Calculated properties

formula & symmetry & system & functional & remark & result \\
\hline
Mn(SiH$_3$)(CO)$_3$⁻ + CO⁺ ion-pair channel of gas-phase Mn(SiH$_3$)(CO)$_4$ under electron impact & - & - & PBE0-D3(BJ)//ωB97X-D3(BJ) & not checked against measurements; the double hybrid and the other functionals disagree; a ground state's spin is unsure & thermochemical reaction threshold ΔE(0 K) 13.47 eV \\
WC & P$\bar{6}$m2, no. 187 & interstitial Br diffusion, at rest Br takes a site of C and pushes that atom out, in the fastest direction, within the (001) plane & RPBE + harmonic transition-state theory on rescaled r2SCAN geometries and vibrations & not checked against measurements; the small cell strains the interstitial, raising its energy; the small cell strains the saddle, raising its energy; one saddle of the network is mostly a move of host atoms, with an assumed prefactor; a lower path may have been missed; most of the impurity would be trapped at vacancies, so a measured diffusivity would be lower & log₁₀ D (D in m²/s) at 100 °C -87.1; log₁₀ D (D in m²/s) at 400 °C -51.4; log₁₀ D (D in m²/s) at 800 °C -34.9; diffusion E$_a$ (local Arrhenius slope, 400 °C) 5.93 eV; log₁₀[D₀/(m² s⁻¹)] at 400 °C -7.0 \\
clean adatom-covered Si(111)-(2×2) surface & - & reaction B(CH3)3(g) → B(CH3)2* + CH3* (dissociative adsorption; B(CH3)2 goes to the Si rest atom and CH3 to the Si adatom) at an adatom and the nearest rest atom (bare Si and bare Si), 1.54 nm² cell & rev-vdW-DF2//r2SCAN+rVV10 & r2SCAN+rVV10 missed its lab check on barriers & barrier height referenced to the adsorbed state 0.87 eV; transition-state energy relative to the separated reactants 0.19 eV; reverse reaction barrier 1.73 eV; max(E$_j$ − E$_i$) over all states i and later states j of the reaction path 0.87 eV \\
amorphous In-Ga-Zn oxide (In:Ga:Zn = 1:3:6) & - & O atom (bonded to 1 Ga and 3 Zn at 1.86 to 2.04 Å), defect-free, quenched sample 5 & LAK on r2SCAN geometries & such values missed their lab check; a learned potential made the glass & ¹⁷O quadrupolar coupling constant C_Q -1.14 MHz \\
a Ga dangling bond (backed by three As) with Si in place of the Ga near the interface of Al2O3 on In0.5Ga0.5As(110) & - & 1.1 Å into the In0.5Ga0.5As from interface 1, the upper (110) face of In0.5Ga0.5As against Al2O3 & hybrid DFT (HSE06) & one site in one model & net spin magnetic moment in charge state 0 0.00 μ_B; shortest bond length of the Si atom, to As, charge state 0 2.420 Å; intrinsic atomic orbital charge, Si atom, q = 0 -0.01 e \\
InGaZnO$_4$ & P2/m, no. 10 & F interstitial adjacent to Al on the Ga site (F$_\text{i}$–Al$_\text{Ga}$), with its cations ordered, net spin 1 μB at charge 0 and 0 μB at charge -1 & DD-r2SCAN & - & mass-weighted atomic displacement between the relaxed 0 and -1 charge states 4.33 amu^½ Å; maximum atomic displacement between charge states 0 and -1 0.41 Å \\
the reaction Ti(N(CH3)2)3(Cp)* + H* → Ti(N(CH3)2)3* + CpH* on Si-terminated C54-TiSi2(111) precovered with 13.2 H per nm² & - & 1.82 nm² cell & harmonic transition-state theory on optB88-vdW//rev-vdW-DF2 & the same calculation in rev-vdW-DF2 missed its lab check on clean surfaces' barriers; the surface itself rearranges; the layer rearranges into a lower form than its reference; the layer has a lower arrangement that the search missed; the search may have missed a lower arrangement of the layer; may include a further rebuilding of the surface; the barrier may be too low, as DFT didn't follow the whole path; only an estimate, as no saddle converged; may be too fast, as any rise to the separated fragments isn't counted & log10 k$_{fwd}$ (s⁻¹ per site, unit coverages) at 200 °C -3.4; log10 k$_{fwd}$ (s⁻¹ per site, unit coverages) at 300 °C -0.6; log10 k$_{fwd}$ (s⁻¹ per site, unit coverages) at 400 °C 1.3 \\
2×1 reconstruction of the clean Ge(001) surface & - & reaction GeH3C4H9(g) → GeH2C4H9* + H* (dissociative adsorption) at the two atoms of one dimer (bare Ge and bare Ge), 2.56 nm² cell & transition-state theory on r2SCAN+rVV10 & this method missed its lab check on barriers & log10(k/s⁻¹) from the adsorbed state at 300 °C 7.2; log10(k/s⁻¹) from the adsorbed state at 400 °C 8.0; log10(k/s⁻¹) from the adsorbed state at 500 °C 8.5 \\
N vacancy complexed with added oxygen near the interface of a Si$_3$N$_4$ film with its Si(001) substrate & - & 2.1 Å into the amorphous Si3N4 from interface 1 & hybrid DFT (HSE06) & one site in one model; the defect moves or rebonds away from this site & net spin magnetic moment in charge state -1 0.00 μ_B; shortest bond length of the O atom, to Si, charge state -1 1.632 Å; intrinsic atomic orbital charge, O atom, q = -1 -0.90 e \\
WSi$_2$ & I4/mmm, no. 139 & Os on the Si site (OsSi), rich limits set by the pure elements or spontaneous vacancies, ignoring other compounds & PBEsol on r2SCAN geometries & not checked against measurements; may not be converged with the cell's size & solution energy of Os under W-rich conditions, relative to bulk Os 3.20 eV; solution energy of Os under Si-rich conditions, relative to bulk Os 3.87 eV \\
amorphous multicomponent oxide with In, Ga and Zn cations in a mole ratio of 1:3:2 & - & Ga atom (bonded to 5 O and 1 H; to 5 O without the defect; 2.15 Å from the defect) at an O vacancy holding two H (charge +2; as one H on metal and a hydroxyl; the missing O was bonded to 1 Ga and 3 Zn; nearest metals Zn at 1.8 Å, Zn at 1.9 Å, Ga at 2.2 Å, Zn at 2.9 Å and Ga at 3.3 Å) & HSE06 on r2SCAN geometries & such values missed their lab check; a learned potential made the glass & ⁷¹Ga quadrupole coupling constant (C_Q) 32.1 MHz \\
SrTiO$_3$ (1 1 0) surface & Pm$\bar{3}$m, no. 221 & cubic perovskite structure, 16.6 Å slab, with a stepped cut in a cell of 5.52 × 7.81 Å & DFT (r2SCAN) & in r2SCAN the structure is unstable, or nearly so, even before it's strained; may depend on the slab's thickness; may be a surface state & energy to raise an electron from the highest filled state to the vacuum level 6.45 eV \\
the gas-phase reaction MoOBr4 + NH3 → MoOBr3(NH2) + HBr & - & - & transition-state theory on ωB97M(2)//ωB97M-V & not checked against measurements; the program warned about an electronic state; the barrier from the reactants' complex may be much higher & log10 of the pseudo-first-order rate coefficient (s⁻¹) at 300 °C under 100 Pa of the co-reactant -2.8; log10 of the pseudo-first-order rate coefficient (s⁻¹) at 400 °C under 100 Pa of the co-reactant -2.1 \\
monoclinic HfO2 & P21/c & Bi on Hf's site, charge 0, spin 1/2, about C1 symmetry, nucleus: O with 2 Hf at 2.06 to 2.07 Å and 1 Bi at 2.19 Å, 2.19 Å from the atom with the most spin & DD-PBE0 on HSE06 geometries & this charge is never the stable one & ¹⁷O isotropic hyperfine coupling constant -15.6 MHz; A$_{dip}$(¹⁷O) (A∥ = A$_{iso}$ + 2A_dip) -13.5 MHz; net spin within the atom's Voronoi cell 0.079 electrons \\
TiSi & Pnma, no. 62 & Ta on the Si site (TaSi) & RPBE on r2SCAN geometries & not checked against measurements & solution energy of Ta relative to bulk Ta and bulk Si 3.28 eV \\
wurtzite AlN & P63mc & C on Al's site, net spin 1 μB at charge +2 and 0 μB at charge +1 & HISS & from an extrapolated curve; such values missed their lab check & energy released on relaxing charge state +2 from the equilibrium geometry of charge state +1 to its own 2.95 eV \\
gaseous CN & - & name: cyano radical & G0W0@ωB97X-D3(BJ)//ωB97X-D3(BJ) & not checked against measurements & electron binding energy of occupied level 1, numbered downward from the highest with degenerate levels taken together 14.2 eV; electron binding energy of occupied level 2, numbered downward from the highest with degenerate levels taken together 14.6 eV; electron binding energy of occupied level 3, numbered downward from the highest with degenerate levels taken together 14.7 eV; electron binding energy of occupied level 4, numbered downward from the highest with degenerate levels taken together 15.4 eV; electron binding energy of occupied level 5, numbered downward from the highest with degenerate levels taken together 17.4 eV; electron binding energy of occupied level 6, numbered downward from the highest with degenerate levels taken together 29.3 eV \\
gaseous SnH2Cl2 & - & name: dichlorodihydridotin & binary-encounter-Bethe (BEB) theory on G0W0 levels//ωB97X-D3(BJ) & not checked against measurements & Maxwellian electron-impact ionization rate coefficient at T$_e$ = 2 eV 2.1e-16 m³/s; Maxwellian electron-impact ionization rate coefficient at T$_e$ = 3 eV 2.1e-15 m³/s; Maxwellian electron-impact ionization rate coefficient at T$_e$ = 5 eV 1.6e-14 m³/s; Maxwellian electron-impact ionization rate coefficient at T$_e$ = 10 eV 8.4e-14 m³/s \\
Ta$_4$N$_3$ & I4/mmm, no. 139 & Li interstitial (Li$_\text{i}$), vacancy-ordered rock-salt structure & DFT (r2SCAN) & not checked against measurements; the ideal crystal is unstable in this method & solution energy of Li relative to bulk Li 3.96 eV \\
hydroxylated α-Al2O3(0001), with 15.3 bridging OH per nm² & - & reaction W(CO)6 → W(CO)5* + CO (neutral ligand's displacement), 1.37 nm² cell & rev-vdW-DF2//r2SCAN+rVV10 & not checked against measurements; a lower path may exist & barrier height referenced to the adsorbed state 1.66 eV; transition-state energy relative to the separated reactants 1.29 eV; E$_b$,rev referenced to the adsorbed products 0.77 eV; energetic span δE, max(E$_j$ − E$_i$) with state j after state i, desorption included 1.66 eV \\
clean Rh(111) surface & - & band of the C-O stretch of O bonded to C and Rh (one mode per cell) at the reacting site after the step CoCp(CO)2 → Co(C5H5)(CO)* + CO*, 1.0 nm² cell & r2SCAN+rVV10 & such values missed their lab check in r2SCAN+rVV10; the product may have lower forms & harmonic frequency 1485 cm^-1; vibrational wavenumber in the harmonic approximation with hydrogen exchanged for deuterium 1485 cm^-1 \\
the aqueous reaction HCl + Ga(OH)2(OGaCl2(H2O))(H2O) → GaCl3(H2O) + Ga(OH)3(H2O) & - & undissociated molecules at 1 mol/L in pure water, no explicit solvent & LC-ωPBE-D3(BJ)/SMD//B3LYP-D4 & checked against only a few measurements & Gibbs free energy change for the reaction at 25 °C -14.3 kJ mol⁻¹ \\
Ni5Al3 & Cmmm & O at a vacancy of Ni near Ni on Al's site, replacing one 4j Al atom, with the a axis shorter than b & DFT (r2SCAN) & probably only metastable against splitting into two defects & O offset from the closest perfect-lattice Ni site 1.18 Å \\
gas-phase conversion of Ti(CH$_3$O)$_3$F to Ti(CH$_3$O)$_4$ via protonolysis by CH$_3$OH with release of HF & - & - & ωB97M-V//ωB97X-D3(BJ) & this method missed its lab check on activation energies; the saddle lies below the separated products & enthalpy barrier at 298 K with respect to the free reactants on the singlet potential energy surface 17.8 kJ mol⁻¹ \\